Simulation summary

Crystal; Symmetry; Case; Method; Result; lab value
orthorhombic In2AuCo; Cmmm; (100) plane strained biaxially by +3%; PBEsol; largest spin moment on one atom 1.373 μB; -
tetragonal CrN; I4/mmm; shear strain of +1.5% between the [110] and [001] directions; r²SCAN; "largest spin moment on one atom 2.655 μB; energy relative to the unstrained cell 0.911 meV/atom; shear stress 1.978 GPa"; unstrained CrN (NaCl type): ordered moment = 2.4 μB (for Cr, low temperature, neutron diffraction)